Calculated properties

At the r2SCAN+rVV10 level, Ag₃TcI₂Cl₆ in C2/m shows an absolute local spin moment on Tc including SOC of 1.84 Bohr magnetons and a net μ_spin (SOC) of 2.07 μB per formula unit.